We ran r²SCAN on rutile ZnF2 (space group P42/mnm) and found that its formation energy is -2.6 eV/atom. Experimentally, ZnF2 (P42/mnm) has a formation enthalpy of -764.4 kJ/mol (298 K, fluorine bomb calorimetry).